DFT results

- OH-terminated amorphous SiO2 (4.1 OH nm⁻²), HfCl4 adsorbed on a full inhibitor layer of trimethoxy(propyl)silane (bound by Si(nPr)(OMe)3 + H* → SiC5H13O2* + CH4O; 2.8 per nm²), 1.45 nm² periodic slab model: ωB97M-V//r2SCAN+rVV10 (remark: not checked against measurements; one patch of a glass that a learned potential made; the slab has a lower form) molecular ΔE_ads (negative for binding) -1.05 eV
- bare W(110), (cyclopentadienyl)trimethoxohafnium adsorbed on a full inhibitor layer of bis(dimethylamino)dimethylsilane (bound by SiMe2(NMe2)2 → SiC4H12N* + C2H6N*; 1.3 per nm²), less one molecule per cell,, 1.48 nm² cell: rev-vdW-DF2//r2SCAN+rVV10 (remark: not checked against measurements) molecular ΔE_ads (negative for binding) -2.27 eV
- bare Mo(110), tetrakis(dimethylamido)hafnium adsorbed on a full inhibitor layer of aniline (bound by aniline → C6H6N* + ½ H2; 2.6 per nm²), 1.54 nm² cell: optB88-vdW//r2SCAN+rVV10 (remark: not checked against measurements) molecular ΔE_ads (negative for binding) -1.03 eV
- bare Ru(0001) slab, (ethylcyclopentadienyl)(pyrrolyl)ruthenium adsorbed on a full inhibitor layer of acetylacetone (enol) (bound by Hacac → C5H7O2* + ½ H2; 2.5 per nm²), less one molecule per cell,, 1.57 nm² periodic slab model: rev-vdW-DF2//r2SCAN+rVV10 (remark: not checked against measurements) molecular ΔE_ads (negative for binding) -1.14 eV
- OH-terminated amorphous Al2O3 (7.2 OH nm⁻²), MoO2Cl2 adsorbed on a full inhibitor layer of benzenethiol (bound by PhSH + OH* → C6H5S* + H2O; 2.7 per nm²), less one molecule per cell,, 1.11 nm² periodic slab model: rev-vdW-DF2//r2SCAN+rVV10 (remark: not checked against measurements; one patch of a glass that a learned potential made; the slab has a lower form) molecular ΔE_ads (negative for binding) -1.19 eV
- NH2/NH-terminated amorphous Si3N4 (4.3 NH2/nm², 4.3 NH/nm²), HfCl4 adsorbed on a full inhibitor layer of butylamine (bound by BuNH2 → C4H11N*; 1.7 per nm²), less one molecule per cell,, 1.16 nm² periodic slab model: optB88-vdW//r2SCAN+rVV10 (remark: not checked against measurements; one patch of a glass that a learned potential made; the slab has a lower form) molecular ΔE_ads (negative for binding) -2.68 eV
- clean (100) surface of TiN, trichloro(propyl)silane adsorbed, 1.16 nm² periodic slab model: rev-vdW-DF2//r2SCAN+rVV10 (remark: not checked against measurements) molecular ΔE_ads (negative for binding) -1.63 eV
- OH-terminated amorphous HfO2 (6.7 OH nm⁻²), (cyclopentadienyl)tris(dimethylamido)hafnium adsorbed on a full inhibitor layer of acetylacetone (enol) (bound by Hacac + OH* → C5H7O2* + H2O; 3.3 per nm²), less one molecule per cell,, 1.19 nm² periodic slab model: rev-vdW-DF2//r2SCAN+rVV10 (remark: not checked against measurements; one patch of a glass that a learned potential made) molecular ΔE_ads (negative for binding) -0.64 eV